Simulation summary

NbZrS2Te2 (P2/m), sheet, 2 layers; optB88-vdW; cleavage energy 0.5 J/m2
BN (P-6m2), sheet, 2 layers; optB86b-vdW; cleavage energy 0.5 J/m2
Ga1 S1 (R3m), 2D form, 2 layers; DFT (LDA); cleavage energy 0.1 J/m2
S1 Se1 W1 (R3m), 2D form, 3 layers; PBE+D3(BJ); cleavage energy 0.7 J/m2
In2SeS (R3m), sheet, 3 layers; PBE+D3(BJ); cleavage energy 0.3 J/m2
Bi1 Sb5 Te9 (Cm), 2D form, 1 layer; PBE+D3(BJ); cleavage energy 0.5 J/m2
Fe1 H2 O2 (P-3m1), 2D form, 2 layers; vdW-DF; cleavage energy 0.5 J/m2
WTe2 (Pmn21), sheet, 1 layer; r2SCAN+D3(BJ); cleavage energy 0.4 J/m2
ordered In₀.₂₅Ga₀.₇₅Se (Cm), 2D form, 2 layers; PET-OMat-S+D3(BJ) (machine-learned potential); cleavage energy 0.3 J/m2
S1 Se1 Zr1 (P-3m1), 2D form, 1 layer; PBE+D3(BJ); cleavage energy 0.4 J/m2
1T-TiSe₂, 2D form, 2 layers; PBE+D3(BJ); cleavage energy 0.6 J/m2
SnGe2S3Se3 (P31m), sheet, 2 layers; r2SCAN+rVV10; cleavage energy 0.3 J/m2